- TiRh2Ni (space group P4/mmm), Ni(Rh)⁰ center, 32-atom cell, from the pure elements: HSE06 (remark: doubtful: it includes the strain energy of another functional's geometry) formation energy 0.58 eV
- Y6ScGaN8 (space group R-3m), Y(i)⁰ center, 48-atom cell, from the pure elements: vdW-DF2 (remark: doubtful: it includes the strain energy of another functional's geometry) formation energy 8.36 eV
- NiAu2Zn (space group P4/mmm), V(Zn)⁰ center, 32-atom cell, from the pure elements: PET-OMat-S (machine-learned potential) formation energy 1.18 eV
- Ga4N2AsSb (space group P-4m2), Ga(Sb)⁰ center, 32-atom cell, from the pure elements: rMS-RPBEl (remark: doubtful: it includes the strain energy of another functional's geometry) formation energy -0.56 eV
- In5Ga3P6Sb2 (space group Fmm2), neutral Cu interstitial, 32-atom cell, from the pure elements: vdW-DF (remark: doubtful: it includes the strain energy of another functional's geometry) formation energy 2.17 eV
- RuPtNiAl3 (space group P4mm), Ni(Pt)⁰ center, 24-atom cell, from the pure elements: r2SCAN formation energy 0.84 eV
- Ti3Nb2Al2C3 (space group R3m), V(C)⁰ center (site 1 of 3), 40-atom cell, from the pure elements: HSE06 (remark: doubtful: it includes the strain energy of another functional's geometry) formation energy 2.63 eV
- Hf2Zr2Se5Te3 (space group P3m1), Hf(Zr)⁰ center (site 1 of 2), 36-atom cell, from the pure elements: optB88-vdW (remark: doubtful: it includes the strain energy of another functional's geometry) formation energy 0.18 eV
- TiPt2S2Se4 (space group P-3m1), Pt(Ti)⁰ center, 36-atom cell, from the pure elements: vdW-DF2 (remark: doubtful: it includes the strain energy of another functional's geometry) formation energy 3.75 eV
- Sr2Ag4In3Al (space group P-4m2), Ag(In)⁰ center (4-fold site), 30-atom cell, from the pure elements: OFR2 (remark: doubtful: it includes the strain energy of another functional's geometry) formation energy 0.61 eV
- Sr4SbP2 (space group I-42d), Sb(P)⁰ center, 28-atom cell, from the pure elements: r2SCAN+D3(BJ)-ATM formation energy 0.03 eV
- Sn2Ge2STe3 (space group Pm), neutral S-on-Te antisite (next to 2 Ge and 1 Sn), 32-atom cell, from the pure elements: r2SCAN+rVV10 formation energy -0.39 eV
- MgCu2-type ScAl2, V(Sc)⁰ center, 24-atom cell, Sc-rich: r2SCAN formation energy 2.51 eV
- Ti5P3 (space group P63/mcm), neutral P interstitial, 32-atom cell, P-rich: r2SCAN formation energy -1.58 eV
- TlMnVCl6 (space group P312), Cu(i)⁰ center, 27-atom cell, from the pure elements: r2SCAN (remark: doubtful: the reference from which the result counts may be unsound) formation energy -0.07 eV
- Mg14MnBi (space group P-6m2), V(Mg)⁰ center (next to 12 Mg), 32-atom cell, from the pure elements: MACE-MPA-0 (machine-learned potential) formation energy 0.72 eV
- MgLa2Sn9 (space group P4/mmm), V(Sn)⁰ center (site 1 of 4), 24-atom cell, from the pure elements: HSE06 (remark: doubtful: it includes the strain energy of another functional's geometry) formation energy 0.41 eV
- TaNbCu3Al3 (space group P4mm), neutral Cu vacancy (next to 4 Al, 4 Cu and 4 Nb), 32-atom cell, from the pure elements: vdW-DF2 formation energy 0.91 eV
- TlSbSe2 (space group P1), Sb(Se)⁰ center (site 1 of 4), 32-atom cell, from the pure elements: PET-MAD-S 1.6 (machine-learned potential) formation energy 1.45 eV
- SrCo2Ga2 (space group I4/mmm), Co(Ga)⁰ center, 25-atom cell, from the pure elements: PET-OMat-S (machine-learned potential) formation energy 1.45 eV
- K2PdF6 (space group P-3m1), neutral Pd interstitial, 27-atom cell, from the pure elements: SevenNet-l3i5 (machine-learned potential) formation energy 1.11 eV
- LaPdGa (space group P-6m2), neutral Pd interstitial, 36-atom cell, from the pure elements: r2SCAN (remark: doubtful) formation energy 0.19 eV
- NbPtPd4 (space group Cmmm), V(Nb)⁰ center, 36-atom cell, from the pure elements: r2SCAN+D3(BJ)-ATM (remark: doubtful: it includes the strain energy of another functional's geometry) formation energy 2.84 eV
- SrAg5Se4 (space group Immm), V(Se)⁰ center (4-fold site), 30-atom cell, from the pure elements: r2SCAN (remark: doubtful: it includes the strain energy of another functional's geometry) formation energy 1.18 eV
- Ca3MgPd8 (space group Cm), V(Pd)⁰ center (site 4 of 4), 36-atom cell, from the pure elements: r2SCAN formation energy 1.74 eV
- CdHgTe2 (space group P3_121), Cu(i)⁰ center, 36-atom cell, from the pure elements: PBEsol formation energy 0.88 eV
- MgHfCuZn (space group F-43m), V(Mg)⁰ center, 32-atom cell, from the pure elements: r2SCAN formation energy 2.30 eV
- Hf3Co4Ge2Si2 (space group Immm), neutral Ge-on-Co antisite, 33-atom cell, from the pure elements: HSE06 (remark: doubtful: it includes the strain energy of another functional's geometry) formation energy 0.70 eV
- RbAgPtF6 (space group P312), Li(i)⁰ center, 27-atom cell, from the pure elements: PBEsol formation energy -1.99 eV
- Au2AgIn2Sn (space group P-4m2), neutral Sn-on-Ag antisite, 24-atom cell, from the pure elements: TM (remark: doubtful: it includes the strain energy of another functional's geometry) formation energy -0.90 eV
- La2Pt3Zn4In (space group P-4m2), Pt(Zn)⁰ center (site 2 of 3), 30-atom cell, from the pure elements: PBEsol formation energy -0.07 eV
- Hf2TiTe6, neutral Te vacancy (next to 3 Hf) in a sheet, 27-atom cell, from the pure elements: r2SCAN formation energy 2.71 eV